Calculated properties

Within r2SCAN+rVV10, LiScAu(100) surface in Cmcm is found to have a surface energy of 1.29 J/m2. Within r2SCAN+rVV10, BaAg₂P₄(131) surface in Fddd is found to have a surface energy of 0.76 J/m2. Within r2SCAN+rVV10, Rb₂BrCl₅(010) surface in Pmc2₁ is found to have a surface energy of 0.20 J/m2. Within r2SCAN, Y₃NiRh₂(022̄1) surface in P3̄m1 (no spin) is found to have a surface energy of 1.42 J/m2. GaSnSbO₆(110) surface in P4₂nm was studied in r2SCAN, where its surface energy equals 1.29 J/m2. NaGa₃SnP₄(101̄6) surface in P3m1 was studied in r2SCAN+rVV10 (remark: may be polar), where its surface energy equals 0.93 J/m2. C₆Cl₆(010) surface in P2₁/c was studied in r2SCAN+rVV10, where its surface energy equals 0.14 J/m2. Within r2SCAN+rVV10, the (102) surface of MgZn3Te4 in I-42m is found to have a surface energy of 0.44 J/m2. Within r2SCAN, SrAg₂Sn₂(112) surface in I4/mmm is found to have a surface energy of 0.66 J/m2. Within r2SCAN, TaMo₃(011) surface in Imma is found to have a surface energy of 3.30 J/m2. The (001) surface of Cs3AsTe4 in Pnma was studied in r2SCAN+rVV10, where its surface energy equals 0.24 J/m2. Ga₄GeS₄(100) surface in Pa3̄ was studied in r2SCAN, where its surface energy equals 0.73 J/m2. Within r2SCAN, the (01-11) surface of Cu2CoAlO4 in P-3m1 (no spin) is found to have a surface energy of 1.60 J/m2. Within r2SCAN, ZnBeS₂(210) surface in Pna2₁ is found to have a surface energy of 0.55 J/m2. TlNi₄O₈(120) surface in I4/m was studied in r2SCAN, where its surface energy equals 1.31 J/m2. The (001) surface of alpha-PbO2-type GeO2 in Pbcn was studied in r2SCAN, where its surface energy equals 1.53 J/m2. Within r2SCAN, Lu₃TaO₇(110) surface in C222₁ is found to have a surface energy of 1.25 J/m2. MgIn₂Se₂I₂(0001) surface in R3̄m was studied in r2SCAN+rVV10, where its surface energy equals 0.11 J/m2. PbSn₂GeTe₄(102) surface in Cm was studied in r2SCAN+rVV10, where its surface energy equals 0.37 J/m2. The (10-13) surface of ZrTa2B6 in P6/mmm was studied in r2SCAN, where its surface energy equals 2.03 J/m2. Within r2SCAN, the (10-11) surface of Ti3GeN2 in P63/mmc is found to have a surface energy of 1.74 J/m2. The (001) surface of Cu2HgSiSe4 in I-42m was studied in r2SCAN, where its surface energy equals 0.29 J/m2. Within r2SCAN, the (0001) surface of Ti2InN in R-3m is found to have a surface energy of 1.77 J/m2. Hg₃Te₂I₂(112) surface in Cmm2 was studied in r2SCAN+rVV10, where its surface energy equals 0.27 J/m2. Within r2SCAN, Ti₂Be₂C₃(0001) surface in P3̄m1 is found to have a surface energy of 1.56 J/m2. Cs₂BeGeTe₄(010) surface in Cc was studied in r2SCAN+rVV10, where its surface energy equals 0.30 J/m2. Within r2SCAN+rVV10, PbS₂(511) surface in Pa3̄ is found to have a surface energy of 0.38 J/m2. LiAlSi₅(111) surface in Cmc2₁ was studied in r2SCAN, where its surface energy equals 0.94 J/m2. Within r2SCAN+rVV10, delta-GaSe(112̄0) surface in P6₃mc is found to have a surface energy of 0.84 J/m2. The (100) face of Ag₂Ti₂VO₆(PO₄) in Pna2₁ was studied in r2SCAN+rVV10, where its surface energy equals 0.88 J/m2. Within r2SCAN+rVV10, Ca₃HfSn₂N₆(011̄4) surface in P3̄m1 is found to have a surface energy of 1.19 J/m2. Within r2SCAN, TaReB(121) surface in Ima2 is found to have a surface energy of 3.06 J/m2.